First-principles data

At the PBE+D3(BJ) level, hexagonal AlB5P6 in P-6m2 shows a calculated direct band gap of 0.721 eV. According to DFT (PBE), a sheet of HfSe2 has an average two-dimensional elastic modulus E_2D of 66.31 N/m. According to MACE-MPA-0 (machine-learned potential), orthorhombic Mn2BaSrO5 in Pmmm has a wavenumber of the lowest-lying optical phonon at the Brillouin zone centre (negative if imaginary) of 52.72 1/cm. At the DFT (PBE) level, trigonal Cd6S3Se2Te in P3m1 shows a lattice parameter a of 4.337 Å, a cell parameter along the c axis of 21.30 Å, a mass density of 5.054 g/cm³ and a mean nearest-neighbour distance of 2.622 Å.